Fe2GaN (P21) was studied in PET-OMat-S (machine-learned potential), where its volume equals 11.0 Å^3/atom.